{"formula": "rhombohedral TiSb(PO4)3", "sg": "R3c", "xc": "r2SCAN", "density ρ [g/cm³]": 3.27}